{"formula": "interstitial O atom close to the interface of amorphous HfO2 with single-layer WS2", "case": "0.1 Å into the monolayer WS2 from interface 1, bonded to 1 S at charge 0, bonded to 1 H + 1 Hf at charge -2", "xc": "r²SCAN+rVV10", "remark": "one site in one model; one charge is only metastable; the defect moves or rebonds away from this site; the same calculation in HSE06 missed its lab check", "transition level above valence band of monolayer WS2 (-1/-2) [eV]": -0.12}